DFT results

Q: What does r2SCAN+rVV10 give for CoTe8Zn7 [#216]?
A: The shear modulus is 25 GPa and the Young's modulus is 64 GPa.